Computed values

| formula | case | method | remark | electric quadrupole coupling constant C_Q of the O-17 nucleus [MHz] |
|---|---|---|---|---|
| amorphous InGaZnO4 (cooled at 270 K/ps) | O atom (bonded to 2 In and 2 Zn; 3.37 Å from the defect) at an O vacancy (charge +2; the missing O was bonded to 1 In, 1 Ga and 2 Zn; nearest metals Zn at 1.6 Å, In at 2.3 Å, Zn at 2.3 Å, Ga at 2.7 Å and In at 3.4 Å) | LAK on r²SCAN geometries | such values missed their lab check; a learned potential made the glass | 1.78 |